Simulation summary

HSE06 predicts that the (0 1 0) surface plane of AgLaCaSe₃ (space group P2₁/m, #11) (film 8.3 angstroms in thickness) has a calculated VBM–CBM gap of 2.97 eV.
vdW-DF2 gives a (110) film of Sr2Ni3 (about 9 Å thick, with La for the outermost Sr) a calculated VBM–CBM gap of 0.00 eV.